{"compound": "substitutional C on an O site with added H near the amorphous HfO₂/amorphous InGa₃Zn₂O₈ interface", "system": "z = 6.8 Å into amorphous InGa₃Zn₂O₈, with z = 0 at interface 2", "method": "TASK", "remark": "one site in one model; the glass itself may hold the carrier; the passivant doesn't stay bonded at the defect; includes a wider rearrangement of the stack; an unsure charge correction; the same calculation in HSE06 missed its lab check", "E_t − E_v (+7/-1), a-InGa₃Zn₂O₈ [eV]": 1.89}
{"compound": "near-interface Zn_Al in an a-Al₂O₃/a-InGa₃Zn₂O₈ stack", "system": "a-InGa₃Zn₂O₈ side, 0.2 Å from interface 1, site with 5 O nearest neighbors", "method": "TASK", "remark": "one site in one model; one charge is only metastable; the glass itself may hold the carrier; the same calculation in HSE06 missed its lab check", "E_t − E_v (0/-1), a-InGa₃Zn₂O₈ [eV]": -0.26}